Simulation summary

Q: What does GGA-PBEsol give for rhombohedral PtCoOSe in R3m (+0.8% isotropic strain within the (0001) plane)?
A: The strain component in the direction normal to (0001) is -0.423 %.